DFT results

r2SCAN+rVV10 predicts that GaN with dual cation substitution by Li (16.7%) and Nb (16.7%) in the layered-hexagonal (h-BN-type) phase, layers held planar (σ = 0, single SQS configuration, Ga₃₂Li₈Nb₈N₄₈) has a volume per cation site of 22.66 Å³ and a c/a ratio of 1.362. ωB97M-V/C-PCM//B3LYP-D4 predicts that the aqueous oxidation of the Si-Si bond of SiH-Si at a corner of a ten-atom cage cut from silicon and capped with H, as on a (111) face (a cluster model of silicon) by H2O2 with HF (3 further explicit waters, etchant at 1 mol/L, its parts already together, one-step oxidation) (remark: this method missed its lab check; the change with temperature is unreliable) has a log10 of the Eyring rate per bond in s⁻¹ (80 °C, 1 mol/L of preassociated etchant) of -10.3. HSE06 on r2SCAN geometries gives F-43m InSb containing 4.5×10²⁰ cm⁻³ of Sn_In defects (3.12% of In sites) (periodically arranged neutral impurities, cell dimensions from r2SCAN+rVV10 for the undoped crystal, no spin-orbit interaction) (remark: not checked against measurements) a dopant scattering potential for electrons (rms matrix element times cell volume, between states 0.83 Å⁻¹ apart and 0.74 eV from the band edge) of 200 eV Å³. B3LYP-D4/C-PCM gives the intermediate in the aqueous cleavage of the Si-O bond of Si(CH3)(OH)2-OSi(OH)3 (a cluster model of a low-k organosilicate) by two HF (3 further explicit waters, etchant at 1 mol/L, its parts already together, associative path; at this point: adduct) a Si-O distance (bond to the leaving group) of 1.813 Å, a Si-F distance (new bond) of 1.757 Å and an angle between the new bond and the bond to the leaving group of 173 degrees. r2SCAN-D4/SMD//B3LYP-D4 gives aqueous H₂O₂ oxidizing the Si-Si bond of the silicon model cluster SiH₃-SiH₃ (microsolvated by 4 additional H2O, c(etchant) = 1 mol/L, oxidation in multiple steps) (remark: this method missed its lab check) a Gibbs energy of the reactant complex relative to the separated reactants (25 °C) of 28.5 kJ/mol, a Gibbs energy of the intermediate relative to the separated reactants (with the bond whole, 25 °C) of 84.4 kJ/mol, a Gibbs energy of the second transition state relative to the separated reactants (Si-O forms, Si-Si breaks, O-O breaks and H transfer, 25 °C) of 81.2 kJ/mol and a Gibbs energy of the product complex relative to the separated reactants (25 °C) of -465.4 kJ/mol. RPBE//r2SCAN+rVV10 predicts that the reaction Sn(SCH3)3* + F* + CH3SH(g) → Sn(SCH3)4* + HF(g) at a top Sn atom (originally bonded to 6 F) on SnF₄ (001) surface (surface unit cell of 1.65 nm²) (remark: not checked against measurements; a state may be metastable) has a reaction energy of the ligand's uptake of -0.33 eV. rev-vdW-DF2 gives H₂O adsorbed at Ir(111) with 2.5 nm⁻² of pre-adsorbed Me-amd (1.61 nm² cell, Me-amd: N,N'-dimethylacetamidinate) a net Bader charge on the adsorbate of -0.06 e, a work function change on adsorption of 0.19 eV and a highest harmonic wavenumber of the adsorbate of 3575 cm-1. HSE06 predicts that an undercoordinated Ge site (one dangling bond, three bonds to Ge) occupied by N instead of Ge near the interface between a film of GeO₂ and its Ge(001) substrate (Ge side of interface 2, d = 1.5 Å) (remark: one site in one model) has a net spin moment (charge state -1) of 1 μB, a length of the N atom's shortest bond, to Ge (charge state -1) of 1.856 Å, an intrinsic atomic orbital (IAO) charge of the N atom (charge state -1) of -0.92 e and a largest Hirshfeld spin of one atom, on Ge (charge state -1) of 0.11 μB. r2SCAN+rVV10 on rescaled rev-vdW-DF2 geometries gives inward hopping of N at the Sc termination of ScSi(010) (b > a > c, N at 1.7 atoms per nm², from the best surface site into the best site within the top 2.15 Å) (remark: not checked against measurements; run without spin, though it may be magnetic) an overall barrier (without zero-point energy) of 1.67 eV. LDA predicts that a bilayer of PtSSe (Se-Pt-S from the bottom) on H-MoTe2 in AbA BaC stacking (atomic planes listed from the bottom, A/B/C for anions, layers strained to share one in-plane unit cell) (remark: not checked against measurements) has an interlayer spacing between the facing atomic planes of 3.124 Å, an electrostatic potential step (vacuum above minus below) of -823.3 mV, an interlayer shear mode of rigid layers of 17.8 cm-1 and an interlayer breathing mode of rigid layers of 28.3 cm-1. r2SCAN ΔSCF on r2SCAN+rVV10 geometries predicts that a C atom (bonded to 3 H and N) of intact adsorbed HNEtMe on hydroxylated monoclinic HfO2(-111), with 2.3 terminal OH and 2.3 bridging OH per nm² (coverage 0.76 per nm²) (remark: not checked against measurements) has a core-level C 1s binding-energy shift (relative to C bonded to 3 H and N in gaseous HNEtMe) of -0.74 eV, an initial-state part of the C 1s shift (relative to C bonded to 3 H and N in gaseous HNEtMe) of 0.58 eV and a final-state (screening) part of the C 1s shift (relative to C bonded to 3 H and N in gaseous HNEtMe) of -1.32 eV. r2SCAN+rVV10 gives the band of the C-C stretch of CH bonded to two C and Cu (mixed with the C-C stretch of CH bonded to two C; the lower in wavenumber of 2 such; one mode per cell) at the reacting site after the step RuCp2 → Ru(C5H5)* + C5H5* on Cu(111) with no preadsorbed species (0.9 nm² supercell) (remark: not checked against measurements; the product may have lower forms) an infrared intensity (per cell, field normal to the surface) of 0.0 km/mol.